HfTa3Se5O3 in Pmm2 / r2SCAN meta-GGA / DOS within ~0.4 eV of E_F: 0.256 states/eV per atom
CuIr₂S₄ in I4₁/amd, neutral iridium vacancy, supercell size: 28 atoms / DFT (PBE) / DOS within ~0.4 eV of E_F: 0.582 states/eV per atom
rock salt lanthanum monoarsenide in Fm3̄m, calcium replacing lanthanum, 12.5% Ca doping / revPBE+D3(BJ) / DOS within ~0.4 eV of E_F: 0.311 states/eV per atom
CSi₃ in P2/m / DFT (PBEsol) / DOS within ~0.4 eV of E_F: 0.161 states/eV per atom
Li4BaNaSi2 in Pmm2, Ga substituting for Li (site 2 of 2), 25% Ga / PW91 / DOS within ~0.4 eV of E_F: 0.279 states/eV per atom
Hf₂CO in R3̄m, nitrogen replacing oxygen, 25% N doping / DFT-LDA / DOS within ~0.4 eV of E_F: 0.273 states/eV per atom
Sc₂ZrAs₂Se₂ in Pmmm, neutral arsenic vacancy (6-fold site), supercell size: 28 atoms / DFT (PBEsol) / DOS within ~0.4 eV of E_F: 0.465 states/eV per atom
SnGe in R3̄m / DFT (PBE) / DOS within ~0.4 eV of E_F: 0.068 states/eV per atom
Sn2Si3C4Ge in P3m1 / DFT (PBE) / DOS within ~0.4 eV of E_F: 0.101 states/eV per atom
tetragonal tungsten silicide in I4/mmm / DFT-LDA / DOS within ~0.4 eV of E_F: 0.125 states/eV per atom
WMoN₂ in P3̄m1, hafnium replacing tungsten, substitution level 1/9 / BLYP / DOS within ~0.4 eV of E_F: 0.433 states/eV per atom
1T'-molybdenum(IV) telluride / DFT (PBE) / DOS within ~0.4 eV of E_F: 0.362 states/eV per atom
Zr₅CN₄ in R3̄m, hafnium replacing zirconium (site 3 of 3), 20% Hf doping / DFT (PBE) / DOS within ~0.4 eV of E_F: 0.295 states/eV per atom
HfNb2VC4 in R3m / r2SCAN+SOC / DOS within ~0.4 eV of E_F: 0.379 states/eV per atom
Ti2WNiSi4 in Pm / DFT (PBEsol) / DOS within ~0.4 eV of E_F: 0.428 states/eV per atom
SnMoS₂Se₂ in P3m1 / PBE+D3(BJ) / DOS within ~0.4 eV of E_F: 0.247 states/eV per atom